Simulation summary

BP [R3m, no. 160] | r2SCAN+rVV10 | lattice constant a 3.203 Å | lattice constant c 11.25 Å
CoFe(010) surface [P21/m, no. 11], thickness t = 16.0 Å | EAM (force field) | surface energy 1.78 J/m²
rhombohedral Bi2Se3 [R-3m], sheet, 2 layers | PBE+D3(BJ) | cleavage energy 0.41 J/m²
CrN4Ti3(010) surface [C2/m, no. 12], thickness t = 5.9 Å | optB88-vdW | work function 3.58 eV
Cd2MgO4Zn [Pm, no. 6], neutral Cd vacancy (V_Cd) (site 2 of 2), 32-atom cell, μi = μi(pure element) | DFT-PBEsol | formation energy 4.81 eV
NaCl-type CaSe | RPBE (remark: doubtful: it includes the strain energy of another functional's geometry) | formation energy -2.07 eV per atom [lab value: formation enthalpy -368.2 kJ/mol (B1, 298.15 K)]
In2SSe, Cl dopant on a Se site (Cl_Se) in a sheet, site fraction 1/9 | DFT-PBEsol (remark: doubtful: it includes the strain energy of another functional's geometry) | substitution energy 0.42 eV
MoSe4Ta [P-6m2, no. 187], vanadium dopant on a Mo site, doped at 1 in 4, biaxially strained by -0.75% in the (0001) plane | DFT (LDA) (remark: doubtful) | density of states within about 0.4 eV of the Fermi level 0.516 states/eV per atom
GePdPtSi(100) surface [Pmn21, no. 31], thickness t = 7.2 Å | DFT-PBE | surface energy 1.21 J/m²
In4SSe3 [P3m1, no. 156], neutral Se vacancy (V_Se) (site 2 of 3), 32-atom cell, μi = μi(pure element) | PBE+D3(BJ) | formation energy 2.29 eV
Ge2SSe3Sn2 [Pm, no. 6] | DFT (LDA) | calculated smallest direct gap 0.824 eV
TaTiSi2, (010) film, about 10 Å thick (on the ordered crystal's own axes), with Hf for the outermost Ta | DFT-r2SCAN | density of states at the Fermi level 0.715 states/eV per atom
GeSb2Se2Te2 [R3m, no. 160], P dopant on a Te site (P_Te) (next to 3 Sb), site fraction 1/8 | rev-vdW-DF2 | substitution energy 0.56 eV
Cl2KRb(110) surface [P4/mmm, no. 123], thickness t = 16.4 Å | HSE06@PBE | calculated smallest direct gap 6.018 eV
Au3Cr [Pm-3m, no. 221] | DFT-PBEsol | volume 16.5 Å³ per atom
R8 Ge [R-3], In substituting for Ge (site 2 of 2), 1 in 32 | DFT-PBE | lattice constant a 9.985 Å | lattice constant c 6.033 Å | mean distance from the doped site to its 4 nearest neighbours 2.750 Å | change in volume per atom 1.229 %